First-principles data

Task: estimate the HSE06 trap levels in a Markov noise model with charge-sheet steps result for isolated tin in 2-nm-thick HfO2 atop 1.3-nm-thick SiO2.
Answer: log10 of the telegraph noise in µV 1.96